| Crystal | Space group | Case | Theory | Remark | Energy of substitution [eV] |
|---|---|---|---|---|---|
| SrLa2InN | P2/m | Ga substituting for In, 1 in 6 | DFT-PBEsol | - | 0.37 |
| AsP3 | R3 | Si substituting for As, 1 in 18 | DFT-HSE06 | doubtful: it includes the strain energy of another functional's geometry | 0.98 |